Compound & Symmetry & Functional & Result & experiment \\
\hline
ZrNb2GeC2 & P6_3/mmc & PBEsol & mean linear thermal expansion coefficient at 300 K (full QHA, PBEsol) 6.7 ×10⁻⁶ K⁻¹; fraction of the positive thermal expansion canceled by negative-Grüneisen modes at 300 K (PBEsol) 0.0 % & - \\
MgZnMo3N5 & P3m1 & PBEsol & mean linear thermal expansion coefficient at 300 K (full QHA, PBEsol) 6.9 ×10⁻⁶ K⁻¹; fraction of the positive thermal expansion canceled by negative-Grüneisen modes at 300 K (PBEsol) 0.0 % & - \\
LaAg(CO3)2 & R3 & PBEsol, fully quasi-harmonic & mean linear thermal expansion coefficient at 300 K (full QHA, PBEsol) 25.5 ×10⁻⁶ K⁻¹ & - \\
calcium-intercalated graphite (CaC6) & - & PBEsol, fully quasi-harmonic & mean linear thermal expansion coefficient at 300 K (full QHA, PBEsol) 6.5 ×10⁻⁶ K⁻¹ & - \\
ZrOsP & P-62m & PBEsol, fully quasi-harmonic & mean linear thermal expansion coefficient at 300 K (full QHA, PBEsol) 10.7 ×10⁻⁶ K⁻¹ & - \\
LaIr2Ge2 & P4/nmm & PBEsol, fully quasi-harmonic & mean linear thermal expansion coefficient at 300 K (full QHA, PBEsol) 8.4 ×10⁻⁶ K⁻¹ & - \\
Zr5AgSn3 & P6_3/mcm & PBEsol & mean linear thermal expansion coefficient at 300 K (full QHA, PBEsol) 9.8 ×10⁻⁶ K⁻¹; fraction of the positive thermal expansion canceled by negative-Grüneisen modes at 300 K (PBEsol) 0.0 % & - \\
Pr2MgAu5Hg2 & R-3m & PBEsol & mean linear thermal expansion coefficient at 300 K (full QHA, PBEsol) 23.6 ×10⁻⁶ K⁻¹; fraction of the positive thermal expansion canceled by negative-Grüneisen modes at 300 K (PBEsol) 0.0 %; mismatch between the PBEsol mean linear thermal expansion coefficient at 300 K and 21 × 10⁻⁶ K⁻¹ 2.4 ×10⁻⁶ K⁻¹ & - \\
Th3Sb4 & I-43d & PBEsol & mean linear thermal expansion coefficient at 300 K (full QHA, PBEsol) 9.3 ×10⁻⁶ K⁻¹; absolute ratio of negative- to positive-Grüneisen mode contributions to thermal expansion at 300 K (PBEsol) 0.0 % & - \\
NiSi2AsP2 & Imm2 & PBEsol & mean linear thermal expansion coefficient at 300 K (full QHA, PBEsol) 3.8 ×10⁻⁶ K⁻¹; fraction of the positive thermal expansion canceled by negative-Grüneisen modes at 300 K (PBEsol) 34 % & - \\
AcRu4P12 & Im-3 & PBEsol & mean linear thermal expansion coefficient at 300 K (full QHA, PBEsol) 6.3 ×10⁻⁶ K⁻¹; fraction of the positive thermal expansion canceled by negative-Grüneisen modes at 300 K (PBEsol) 0.0 % & - \\
Nb5Si3C & P63/mcm & PBEsol & mean linear thermal expansion coefficient at 300 K (full QHA, PBEsol) 6.4 ×10⁻⁶ K⁻¹; fraction of the positive thermal expansion canceled by negative-Grüneisen modes at 300 K (PBEsol) 0.0 % & - \\
Au4Tl3 & R-3m & PBEsol, fully quasi-harmonic & mean linear thermal expansion coefficient at 300 K (full QHA, PBEsol) 23.3 ×10⁻⁶ K⁻¹ & - \\
BaAl2Si2 & Pnma & PBEsol & mean linear thermal expansion coefficient at 300 K (full QHA, PBEsol) 11.0 ×10⁻⁶ K⁻¹; fraction of the positive thermal expansion canceled by negative-Grüneisen modes at 300 K (PBEsol) 0.0 % & - \\
NiAs-type lanthanum monoiodide & - & PBEsol, fully quasi-harmonic & mean linear thermal expansion coefficient at 300 K (full QHA, PBEsol) 16.7 ×10⁻⁶ K⁻¹ & - \\
Zr3O & P-31m & PBEsol, fully quasi-harmonic & mean linear thermal expansion coefficient at 300 K (full QHA, PBEsol) 7.6 ×10⁻⁶ K⁻¹ & - \\
Zr3P & Pnma & PBEsol & mean linear thermal expansion coefficient at 300 K (full QHA, PBEsol) 7.5 ×10⁻⁶ K⁻¹; fraction of the positive thermal expansion canceled by negative-Grüneisen modes at 300 K (PBEsol) 0.0 %; mismatch in average coefficient of linear thermal expansion (CLTE) between 300 and 1000 K against a reference of 8 × 10⁻⁶/K (PBEsol) 0.2 ×10⁻⁶ K⁻¹ & - \\
KBa7 & Im-3m & PBEsol & mean linear thermal expansion coefficient at 300 K (full QHA, PBEsol) 22.5 ×10⁻⁶ K⁻¹; fraction of the positive thermal expansion canceled by negative-Grüneisen modes at 300 K (PBEsol) 0.0 % & - \\
metacinnabar (mercury(II) sulfide) & - & PBEsol & mean linear thermal expansion coefficient at 300 K (full QHA, PBEsol) 3.2 ×10⁻⁶ K⁻¹; fraction of the positive thermal expansion canceled by negative-Grüneisen modes at 300 K (PBEsol) 66 % & linear thermal expansion coefficient = 7.7 10⁻⁶/K (zincblende, 300 K) \\
Li6AuZn & Fm-3m & PBEsol & mean linear thermal expansion coefficient at 300 K (full QHA, PBEsol) 46.1 ×10⁻⁶ K⁻¹; fraction of the positive thermal expansion canceled by negative-Grüneisen modes at 300 K (PBEsol) 0.0 % & - \\
Mg2Ir3Ge & P6_3/mmc & PBEsol & mean linear thermal expansion coefficient at 300 K (full QHA, PBEsol) 11.0 ×10⁻⁶ K⁻¹; fraction of the positive thermal expansion canceled by negative-Grüneisen modes at 300 K (PBEsol) 4 % & - \\
Zr5Pb3Sb & P6_3/mcm & PBEsol & mean linear thermal expansion coefficient at 300 K (full QHA, PBEsol) 10.6 ×10⁻⁶ K⁻¹; fraction of the positive thermal expansion canceled by negative-Grüneisen modes at 300 K (PBEsol) 0.0 % & - \\
ScZr5 & P-62m & PBEsol & mean linear thermal expansion coefficient at 300 K (full QHA, PBEsol) 6.7 ×10⁻⁶ K⁻¹; fraction of the positive thermal expansion canceled by negative-Grüneisen modes at 300 K (PBEsol) 0.0 % & - \\
praseodymium cobaltate & R-3c & PBEsol & mean linear thermal expansion coefficient at 300 K (full QHA, PBEsol) 10.9 ×10⁻⁶ K⁻¹; absolute ratio of negative- to positive-Grüneisen mode contributions to thermal expansion at 300 K (PBEsol) 0.0 % & - \\
beta-LiPb & Pm-3m & PBEsol & mean linear thermal expansion coefficient at 300 K (full QHA, PBEsol) 34.0 ×10⁻⁶ K⁻¹; fraction of the positive thermal expansion canceled by negative-Grüneisen modes at 300 K (PBEsol) 0.0 %; PBEsol product Bα_L² of the 0 K bulk modulus and the squared mean linear expansivity at 300 K 28.5 J/(m³ K²) & - \\
NaZr2TiN4 & Cmmm & PBEsol & mean linear thermal expansion coefficient at 300 K (full QHA, PBEsol) 9.9 ×10⁻⁶ K⁻¹; fraction of the positive thermal expansion canceled by negative-Grüneisen modes at 300 K (PBEsol) 0.0 % & - \\
Pr3InO & Pm-3m & PBEsol & mean linear thermal expansion coefficient at 300 K (full QHA, PBEsol) 10.8 ×10⁻⁶ K⁻¹; PBEsol magnitude of the thermal pressure coefficient αK_T at T = 300 K 2.41 MPa/K & - \\
rock-salt NdSe & Fm-3m & PBEsol & mean linear thermal expansion coefficient at 300 K (full QHA, PBEsol) 12.2 ×10⁻⁶ K⁻¹; fraction of the positive thermal expansion canceled by negative-Grüneisen modes at 300 K (PBEsol) 1 % & - \\
Pd3Tl2Te2 & R-3m & PBEsol, fully quasi-harmonic & mean linear thermal expansion coefficient at 300 K (full QHA, PBEsol) 24.6 ×10⁻⁶ K⁻¹ & - \\
Li2BaHgSb2 & P3m1 & PBEsol & mean linear thermal expansion coefficient at 300 K (full QHA, PBEsol) 23.8 ×10⁻⁶ K⁻¹; fraction of the positive thermal expansion canceled by negative-Grüneisen modes at 300 K (PBEsol) 0.0 %; adiabatic temperature rise per unit pressure at 300 K (PBEsol) 12.4 K/GPa & - \\
SrAu4In2 & I4/mmm & PBEsol & mean linear thermal expansion coefficient at 300 K (full QHA, PBEsol) 35.4 ×10⁻⁶ K⁻¹; fraction of the positive thermal expansion canceled by negative-Grüneisen modes at 300 K (PBEsol) 0.0 %; mismatch between the PBEsol mean linear thermal expansion coefficient at 300 K and 21 × 10⁻⁶ K⁻¹ 3.6 ×10⁻⁶ K⁻¹ & - \\
Ga2Al5Ge3Sb6 & Imm2 & PBEsol & mean linear thermal expansion coefficient at 300 K (full QHA, PBEsol) 5.2 ×10⁻⁶ K⁻¹; fraction of the positive thermal expansion canceled by negative-Grüneisen modes at 300 K (PBEsol) 36 % & - \\